First-principles data

* monoclinic PtMo2TaSe8 in P2/m, no. 10: r2SCAN+rVV10 density of states within about 0.4 eV of the Fermi level 0.573 states/eV per atom
* ZrIrSi in Pnma: optB88-vdW density of states within about 0.4 eV of the Fermi level 0.532 states/eV per atom
* LaY2O4 in Cmcm, +1.5% biaxial strain in the (001) plane: HSE (remark: doubtful: the average over energy may be far from the value at the Fermi level itself, and can even change the other way) density of states within about 0.4 eV of the Fermi level 0.147 states/eV per atom
* Ti2V2Si4As3P in I4mm: r2SCAN+SOC density of states within about 0.4 eV of the Fermi level 0.339 states/eV per atom
* monoclinic MoSeTe in Pm, no. 6: revTPSS density of states within about 0.4 eV of the Fermi level 0.320 states/eV per atom
* Sr2PtAuIn12 in I4/mmm: GGA-PBEsol density of states within about 0.4 eV of the Fermi level 0.318 states/eV per atom
* Zr2PdAuGa2 in P-3m1, P-3m1 order with 25% unlike pairs: vdW-DF-cx density of states within about 0.4 eV of the Fermi level 0.551 states/eV per atom
* Co2AuCuN in P4/mmm: GGA-PBEsol (remark: not the ground state) density of states within about 0.4 eV of the Fermi level 1.218 states/eV per atom, largest spin moment on one atom 0.514 μB, orbital moment of the most magnetic element 0.047 μB
* tetragonal Ni5Au3 in I-4m2, no. 119, treated as non-magnetic: r2SCAN+rVV10 density of states within about 0.4 eV of the Fermi level 1.836 states/eV per atom, energy relative to the ferromagnetic start 69.61 meV per Ni atom
* orthorhombic PbCdAg2SSe3 in Amm2, no. 38: PBEsol+D3(BJ) density of states within about 0.4 eV of the Fermi level 0.488 states/eV per atom
* rhombohedral Ir6WMoGe8 in R3, no. 146, at 16 gigapascals: revTPSS density of states within about 0.4 eV of the Fermi level 0.510 states/eV per atom
* monoclinic Ni4Zr4Si3Ge in Pm, no. 6: TM density of states within about 0.4 eV of the Fermi level 0.479 states/eV per atom